Compound, System, Functional, Remark, Shortest O–W_surf bond distance [angstrom], Maximum bond length r_max(O–W_surf) [angstrom], "Height along the surface normal, measured from the adsorbate-free slab's topmost heavy atom [angstrom]"
W(110) slab with a p(2×1) array of O adatoms in threefold-coordinated hollows (½ monolayer), "O atom (bonded to 3 W of the surface) of reacted HCOOH (split into CH2O (on W) and O (on W)), coverage 0.88 per nm²", r2SCAN+rVV10, other products may be lower, 2.00, 2.08, 0.1